DFT results

crystal  space group  case  method  remark  surface energy [J/m2]
MgMo4Ir5  P4/mmm  (110) surface, 5.9 Å film  PBEsol  -  3.2
Al5P2As2Sb  R3m  (11-20) surface, 6.0 Å film  HSE12  doubtful: it includes the strain energy of another functional's geometry  0.8
(11-20)-oriented Bi2CdK4 surface  R-3m, No. 166  9.1 Å slab  PBEsol  -  0.3
(111)-oriented MoO2 surface  Fm-3m, No. 225  8.5 Å slab  PBEsol  doubtful: two programs disagree under PBEsol  1.2
(110)-oriented Co4Rh surface  I4/mmm, No. 139  7.2 Å slab  PBEsol  -  2.7
Fe3Co3Pt2Ni2  P4mm  (110) surface, 3.9 Å film  r²SCAN  -  2.3
(100)-oriented Sc2Te surface  C2/m, No. 12  22.5 Å slab  LDA  doubtful: it includes the strain energy of another functional's geometry  0.7
(110)-oriented Ge3MgSr surface  Cmcm, No. 63  8.5 Å slab  HSE06  doubtful: it includes the strain energy of another functional's geometry  0.7
(0001)-oriented Al2Nb2Ti3 surface  R-3m, No. 166  20.0 Å slab  LDA  -  2.7
(110)-oriented AlPd2Zr3 surface  P4/mmm, No. 123  8.5 Å slab  optB88-vdW  doubtful: it includes the strain energy of another functional's geometry  1.8
(010)-oriented Au4Pd3 surface  Immm, No. 71  5.9 Å slab  PBEsol  -  1.6
(001)-oriented AuO surface  C2/c, No. 15  10.2 Å slab  mBEEF  doubtful: it includes the strain energy of another functional's geometry  1.0
(010)-oriented Cl5CoLa4 surface  C2/m, No. 12  8.7 Å slab  HSE06  -  0.5
(11-20)-oriented InSbSn surface  R3m, No. 160  4.2 Å slab  mBEEF  doubtful: it includes the strain energy of another functional's geometry  0.4
(110)-oriented Ba2CaSr6 surface  C2/m, No. 12  10.8 Å slab  optPBE-vdW  doubtful: it includes the strain energy of another functional's geometry  0.4
CoPt8  I4/mmm  (110) surface, 5.8 Å film  GAM  doubtful: it includes the strain energy of another functional's geometry  1.6
(10-10)-oriented BaInRh2 surface  P6_3/mmc, No. 194  4.0 Å slab  HSE06  doubtful: it includes the strain energy of another functional's geometry  1.1
(110)-oriented chalcopyrite BeGeN2 surface  -  5.9 Å slab  LDA  doubtful: it includes the strain energy of another functional's geometry  2.7
(100)-oriented Ag2In3 surface  C2/m, No. 12  9.0 Å slab  HSE06  doubtful: it includes the strain energy of another functional's geometry  0.4
(110)-oriented AlY2Zn surface  Fm-3m, No. 225  7.5 Å slab  vdW-DF-C09  doubtful: it includes the strain energy of another functional's geometry  1.5
Nb4AgSnC2  P-6m2  (11-20) surface, 6.3 Å film  PET-MAD-S 1.6 (machine-learned potential)  -  2.2
Mo2CoNi2Si4  P-3m1  (10-10) surface, 13.0 Å film  PET-OMat-S (machine-learned potential)  -  1.7
(110)-oriented F6NaRb2Rh surface  Fm-3m, No. 225  9.0 Å slab  PBEsol  -  0.5
MgTe  Pmmn  (010) surface, 7.0 Å film  r²SCAN  -  0.3
(101)-oriented CoPTa4 surface  P4/mcc, No. 124  5.7 Å slab  HSEsol  doubtful: it includes the strain energy of another functional's geometry  3.0
Pd8AuSn6  R-3  (11-20) surface, 7.8 Å film  r²SCAN  doubtful: it includes the strain energy of another functional's geometry  1.1
KTlO2  R-3m  (11-20) surface, 5.2 Å film  SevenNet-0 (machine-learned potential)  -  0.5
(110)-oriented CuNiRhZn surface  F-43m, No. 216  8.2 Å slab  r2SCAN+rVV10  -  2.1
NaMg2InSe4  I-42m  (100) surface, 12.5 Å film  PET-MAD-S 1.6 (machine-learned potential)  -  0.7
(11-20)-oriented MgN2V surface  R-3m, No. 166  7.2 Å slab  PBEsol  -  2.1
(110)-oriented CaMgYZn surface  F-43m, No. 216  5.2 Å slab  PBEsol  -  0.7
(110)-oriented CdSe5Sn4 surface  I4/mmm, No. 139  11.8 Å slab  r2SCAN+SOC  -  0.1